First-principles data

| Formula | Symmetry | Theory | First-shell ⟨d⟩ at the W site [Å] |
|---|---|---|---|
| AgRu5W4 | C2/m, no. 12 | r2SCAN | 2.833 |